First-principles data

When the reaction GaCl(g) → GaCl* (adsorption of a growth species) on clean Ga-adatom GaN(0001)-(2×2) surface (1.05 nm² slab cell) is calculated with HSE06-D3(BJ)//r²SCAN+rVV10 (remark: not checked against measurements), the energy change on adsorption ΔE is -2.06 eV.
When AlCl3 on Cl-terminated Ge(111), all top-layer Ge dangling bonds capped by Cl (associative (non-dissociative) adsorption at 0.80 nm⁻²) is calculated with HSE06-D3//r²SCAN+rVV10 (remark: not checked against measurements), the adsorption energy per half Al<sub>2</sub>Cl<sub>6</sub> molecule consumed, free Al<sub>2</sub>Cl<sub>6</sub> as reference is 0.27 eV.
When AlMe2Cl adsorbed on amorphous HfO2 with 6.7 OH per nm² (molecularly adsorbed at 0.84 per nm²) is calculated with ωB97M-V//r²SCAN+rVV10 (remark: not checked against measurements; one small patch, and a learned potential made the glass), the ΔE<sub>ads</sub> relative to ½ [Al(CH3)2Cl]2(g) is -1.44 eV.
When AlCl3 on am-SiO2 with a surface OH concentration of 4.1×10¹⁴ cm⁻² (associative (non-dissociative) adsorption at 0.69 nm⁻²) is calculated with r²SCAN+rVV10 (remark: this method missed its lab check; one small patch, and a learned potential made the glass; the surface is metastable, as it has a lower form), the adsorption energy per half Al<sub>2</sub>Cl<sub>6</sub> molecule consumed, free Al<sub>2</sub>Cl<sub>6</sub> as reference is -1.14 eV.
We ran rev-vdW-DF2 on AlMe3 adsorbed on bare θ-TaN(0001), ending in Ta (coverage 1.12 per nm², intact) (remark: the same calculation in r2SCAN+rVV10 missed its lab check; the surface is metastable, as it has a lower form; at best metastable, as a reacted form is lower in r2SCAN+rVV10) and found that its energy of adsorption from one-half of an isolated hexamethyldialuminum molecule is -1.74 eV.
When AlMe2Cl adsorbed on amorphous Ta2O5 with 4.7 OH per nm² (molecularly adsorbed at 0.79 per nm²) is calculated with ωB97M-V//r²SCAN+rVV10 (remark: not checked against measurements; one small patch, and a learned potential made the glass; the surface is metastable, as it has a lower form), the ΔE<sub>ads</sub> relative to ½ [Al(CH3)2Cl]2(g) is -1.48 eV.
We ran RPBE on rescaled rev-vdW-DF2 geometries on H* on Co/Si-terminated CoSi(100) (H coverage 1.3 atoms/nm², lowest-energy site) (remark: the same calculation in rev-vdW-DF2 missed its lab check on pure metals; the clean slab may be magnetic) and found that its ΔE_H = E(H*) − E(*) − ½ E(H<sub>2</sub>, gas) is -0.10 eV.
When atomic Cl on the stepped Mo(321) surface (Cl coverage 1.8 atoms/nm², lowest-energy site) is calculated with RPBE on rescaled rev-vdW-DF2 geometries (remark: the same calculation in rev-vdW-DF2 missed its lab check on pure metals), the adsorption energy (Cl taken from gaseous HCl minus ½ H2, negative if exothermic) is -2.03 eV.
We ran rev-vdW-DF2 on an adsorbed O atom on the W(110) surface (O coverage 1.8 atoms/nm², lowest-energy site) (remark: this method missed its lab check on pure metals) and found that its ΔE<sub>ads</sub> for H<sub>2</sub>O(g) + * → O* + H<sub>2</sub>(g) (negative if exothermic) is -1.95 eV.
We ran ωB97M-V//r²SCAN+rVV10 on AlMe3 adsorbed on fluorinated anatase TiO2(001), with 4.7 terminal F per nm² (molecularly adsorbed at 0.78 per nm²) (remark: not checked against measurements; the real surface's reconstruction is left out; at best metastable, as a reacted form is lower in r2SCAN+rVV10) and found that its energy of adsorption from one-half of an isolated hexamethyldialuminum molecule is -0.92 eV.
We ran rev-vdW-DF2//r²SCAN+rVV10 on the reaction GaCl(g) → GaCl* (adsorption of a growth species) on clean GaAs(111)B-2×2 (1.66 nm² cell) (remark: not checked against measurements; a bond of the slab itself opens) and found that its energy change on adsorption ΔE is -0.76 eV.
We ran RPBE//r²SCAN+rVV10 on the reaction P2(g) → P2* (adsorption of a growth species) on GaP(001)-(2×2):H (one H on each dimer, 1.18 nm² cell) (remark: not checked against measurements) and found that its adsorption energy (negative if bound) is 0.18 eV.